According to HSE06 hybrid DFT, Co on Si's site in zinc-blende SiGe (space group F-43m) (an ordered alloy, charge 0, spin 1/2, about C3v symmetry, nucleus: Co with 4 Ge at 2.35 to 2.40 Å, part of the defect and with the most spin) (remark: not checked against measurements; may be spin-contaminated) has an e²Qq/h (⁵⁹Co) of -46.2 MHz and an asymmetry parameter η of 0.00.
At the PBEsol on HSE06 geometries level, substitutional Co on the Ti site in rutile titanium dioxide (space group P4₂/mnm) (charge +2, spin 3/2, about Cs symmetry, nucleus: Co with 6 O at 1.81 to 1.91 Å, part of the defect, 1.83 Å from the atom with the most spin) (remark: not checked against measurements; a lower, rearranged state exists) shows an e²Qq/h (⁵⁹Co) of 117 MHz.
According to DD-PBE0 on HSE06 geometries, substitutional Co on the B site in boron nitride (BN) (space group F-43m) (charge 0, spin 1, about Cs symmetry, nucleus: Co with 4 N at 1.77 to 1.79 Å, part of the defect and with the most spin) (remark: not checked against measurements; the sign means little, as η is near 1) has an e²Qq/h (⁵⁹Co) of -51.4 MHz.